We ran r2SCAN with semicore states on a Ga atom (bonded to 4 O at 1.82 to 1.86 Å) (the 2nd highest in coupling of 3 such) in amorphous In-Ga-Zn-O (In:Ga:Zn = 1:4:1) (defect-free, melt-quenched sample 3) (remark: such values missed their lab check; a learned potential made the glass) and found that its NQCC C_Q for Ga-71 is 17.6 MHz.

We ran HSE06 on r2SCAN geometries on a Ga atom (bonded to 6 O; 3.70 Å from the defect) at an O vacancy with one H 2.0 Å away (charge -1; as H on metal; the missing O was bonded to 3 Ga; the metals nearest to the vacant site are Ga at 1.2 Å, Ga at 1.5 Å, Ga at 2.9 Å, Ga at 3.3 Å and Ga at 3.5 Å) in amorphous Ga-Zn oxide (Ga:Zn = 5:1) (remark: such values missed their lab check; a learned potential made the glass; metals trap two of the electrons; includes a lasting rearrangement of the glass) and found that its NQCC C_Q for Ga-71 is -19.2 MHz.